Simulation summary

bare wurtzite ZnO(10-10), etch step CH3Cl(g) → CH3 (on 1 O) + Cl (on 2 Zn) (CH3Cl breaking its C-Cl bond), 1.34 nm² cell; r²SCAN+rVV10 (remark: charges from the smooth valence density); Bader charge of the reacting Zn atom at the transition state 1.24 e; Bader charge of the reacting O atom at the transition state -1.16 e; Bader charge of the reacting C atom at the transition state 0.10 e; Bader charge of the reacting Cl atom at the transition state -0.49 e